Computed values

| compound | symmetry | method | calculated least direct gap [eV] |
|---|---|---|---|
| Te7S | P3221 | HSE06 hybrid DFT | 0.71 |
| LaIrTe | F-43m | HSE06 hybrid DFT | 0.35 |
| Bi4Ge3Se6S6 | R3c | HSE06 hybrid DFT | 2.22 |
| ScSiSe3 | R-3 | HSE06 hybrid DFT | 2.15 |